We ran DFT (r2SCAN) on Ti_Hf in the TiN(001)–m-HfO2(010)–TiN(001) capacitor stack with 7.5 surplus O per nm² (monoclinic HfO2 region, 10.7 Å away from the last atomic plane of the electrode at interface 2, bonded to 7×O, 9.4×10¹³ cm⁻²) (remark: one site in one model; not checked against measurements) and found that its formation energy at the electrode's Fermi level (against hcp Ti and hcp Hf) is 1.78 eV.